{"compound": "diamond-cubic germanium", "space_group": "Fd-3m", "system": "interstitial zinc, at the measured lattice, charge +1, spin 1/2, about Td symmetry, nucleus: Ge with 4 Ge at 2.44 to 2.45 Å, 4.71 Å from the atom with the most spin, mean of 12 alike", "method": "HSE06", "remark": "probably depends on the cell's size; the isotropic part lacks core polarization", "⁷³Ge A-tensor principal component with the smallest absolute value [MHz]": -2.86, "principal HFCC A(⁷³Ge), intermediate in magnitude [MHz]": -2.90, "⁷³Ge principal hyperfine coupling constant (largest in magnitude) [MHz]": -4.06}